orthorhombic Sc2Pd5Au (space group Pbam) / r²SCAN / C11: 270 GPa / C12: 88.9 GPa / C13: 124 GPa / C22: 271 GPa / C23: 124 GPa / C33: 234 GPa